Calculated properties

Rb<sub>6</sub>SbO<sub>5</sub>Cl in F-43m; DFT-HSE06; theoretical minimum direct band gap: 2.48 eV; theoretical band-gap energy (incl. SOC): 2.43 eV; theoretical direct gap E<sub>g</sub>,dir with spin-orbit coupling included: 2.47 eV